- MnTcO3 (R32): DFT-HSE06 calculated Eg (direct) 2.67 eV, volumetric mass density 5.96 g cm⁻³
- graphite (C) (P63/mmc): r2SCAN+rVV10 magnetic moment 0.00 μB per atom
- VCl2 (P-31c): r2SCAN+rVV10 calculated bandgap energy 2.18 eV
- K2MgCl4 (I4/mmm): DFT-r2SCAN magnetic moment 0.00 μB per atom